Calculations on a free-standing 0.57 nm diameter [010] nanowire of TiSi2 (space group Fddd) (with a the shortest axis and c the longest, 15 atoms per repeat, as Ti5Si10) with PBEsol on rescaled r2SCAN geometries (remark: not checked against measurements; partly reconstructed from the ideal cut) yield an excess energy over the bulk crystal (0 K) of 1.235 eV/atom and an excess energy per nominal surface area (0 K) of 2.03 J/m².
With DFT (r2SCAN), we obtain for a free-standing (110) nanofilm (thickness 1.74 nm) of metallic silver (Ag) (space group Fm-3m) (12-atomic-layer-thick film) (remark: not checked against measurements) an excess energy over the bulk crystal (0 K) of 0.132 eV/atom and an excess energy per nominal surface area (0 K) of 1.06 J/m².
With RPBE on rescaled r2SCAN geometries, we obtain for an isolated [110] wire in vacuum, 0.66 nm in diameter, of niobium monophosphide (NbP) (space group I41md) (10 atoms/cell, cell formula Nb5P5) (remark: not checked against measurements; partly reconstructed from the ideal cut) an excess energy over the bulk crystal (0 K) of 0.803 eV/atom and an excess energy per nominal surface area (0 K) of 1.30 J/m².
With PBEsol on rescaled r2SCAN geometries, we obtain for an isolated [2-1-10] wire in vacuum, 0.65 nm in diameter, of vanadium disilicide (VSi2) (space group P6222) (12 atoms/cell, cell formula V4Si8) (remark: not checked against measurements; partly reconstructed from the ideal cut) an excess energy over the bulk crystal (0 K) of 1.155 eV/atom and an excess energy per nominal surface area (0 K) of 2.41 J/m².
With PBEsol on rescaled r2SCAN geometries, we obtain for an isolated [0001] wire in vacuum, 1.24 nm in diameter, of osmium (Os) (space group P63/mmc) (37 atoms per unit cell) (remark: not checked against measurements) an excess energy over the bulk crystal (0 K) of 1.224 eV/atom and an excess energy per nominal surface area (0 K) of 4.35 J/m².
With RPBE on rescaled r2SCAN geometries, we obtain for a free-standing 0.97 nm diameter [110] nanowire of Ir (space group Fm-3m) (14 atoms per repeat) (remark: not checked against measurements) an excess energy over the bulk crystal (0 K) of 0.948 eV/atom and an excess energy per nominal surface area (0 K) of 2.52 J/m².
Calculations on a free-standing (100) nanofilm (thickness 2.93 nm) of AlPt (space group P213) (24-atomic-layer slab, Al/Pt termination on both sides, each cut 0.92 Å above the adjacent Al/Pt layer) with RPBE on rescaled r2SCAN geometries (remark: not checked against measurements) yield an excess energy over the bulk crystal (0 K) of 0.077 eV/atom and an excess energy per nominal surface area (0 K) of 1.22 J/m².
With RPBE on rescaled r2SCAN geometries, we obtain for a free-standing (111) nanofilm (thickness 3.06 nm) of titanium(III) nitride (TiN) (space group Fm-3m) (25-layer slab, Ti-terminated on both sides) (remark: not checked against measurements) an excess energy over the bulk crystal (0 K, surplus atoms referred to Ti metal) of 0.061 eV/atom and an excess energy per nominal surface area (0 K, surplus atoms referred to Ti metal) of 1.54 J/m².